DFT results

1. regular Si-Si bond site near the interface in model 3 of the SiO2/Si(001) stack, 1.6 Å into the Si from interface 1, total charge 0, reaction: Si-Si + NH3 → Si-NH2 + H-Si: r²SCAN+rVV10 (remark: one path at one site in one model; more than one step, with one saddle converged; not checked against measurements) apparent reaction barrier measured from the isolated neutral site and gaseous NH3 2.45 eV